1. orthorhombic Ca₄Au₄Bi₃As [#44]: vdW-DF3-opt2 density of states N(E) averaged over approximately EF ± 0.4 eV 0.224 states/eV per atom
2. Ti3InO [Pm-3m]: MGGAC density of states N(E) averaged over approximately EF ± 0.4 eV 0.792 states/eV per atom, near-EF spin polarization 21.65 %, highest spin magnetic moment among all atomic sites 0.810 Bohr magnetons
3. monoclinic Bi₂Rh [#12]: WC (remark: doubtful) density of states N(E) averaged over approximately EF ± 0.4 eV 0.731 states/eV per atom
4. rhombohedral BaZn [#166]: LDA density of states N(E) averaged over approximately EF ± 0.4 eV 1.045 states/eV per atom
5. monoclinic Ga₂B₂AsBi₃ [#5]: LAK density of states N(E) averaged over approximately EF ± 0.4 eV 0.026 states/eV per atom
6. orthorhombic Zr₂As₂TeSe [#44]: LDA density of states N(E) averaged over approximately EF ± 0.4 eV 0.173 states/eV per atom
7. orthorhombic Mo₂WRh₅ [#38]: HISS+SOC density of states N(E) averaged over approximately EF ± 0.4 eV 0.469 states/eV per atom, ΔE_mix vs. Amm2 Mo₃Rh₅ and Amm2 W₃Rh₅ -10.92 meV/atom
8. hexagonal Ti₂MoC₂Si [#187]: GGA-PBEsol density of states N(E) averaged over approximately EF ± 0.4 eV 0.428 states/eV per atom, arithmetic mean of the Voigt and Reuss shear moduli 139.8 GPa, polycrystalline Young's modulus (Hill) 346.4 GPa, elastic constant C11 382.5 GPa, elastic constant C12 108.9 GPa, elastic constant C13 162.9 GPa